Calculated properties

r2SCAN ΔSCF on r2SCAN+rVV10 geometries run on α-cristobalite SiO2(101) with 4.9 Q³ silanols/nm², N atom (in NH; bonded to H, and to O of the surface; accepting an H bond from O) of reacted atomic N (turned into NH (with H from the slab, on O)), surface coverage 0.61 nm⁻² (remark: not checked against measurements; other products may be lower; about the mean of a spin-split line) finished: N 1s CLS in the initial-state approximation, relative to N bonded to 3 H in an isolated NH3 molecule = 3.14 eV